Q: What does HSE06 give for Hf2Si (I4/mcm)?
A: The theoretical band gap Eg is 0.00 eV.

Task: estimate the r2SCAN result for MgAl2GeO6 (P21/c).
Answer: rigidity modulus 96 GPa and tensile modulus 241 GPa